Computed values

- bare cubic TaN(100), distorted, Mg atom (bonded to 7 C, and to N of the surface) of intact adsorbed MgCp2, coverage 0.65 per nm²: RPBE ΔSCF on r2SCAN+rVV10 geometries (remark: its lab check passed, but had no case like this; the thin slab distorts; the surface is metastable, as it has a lower form; partly dissociated, with a bond stretched by over 18%; the slab is probably too thin, so it may be 0.4 eV off; its calibration, in a metal, may not carry over) EB(Mg 2p3/2) (EF = 0, calibrated to one experimental line) 51.40 eV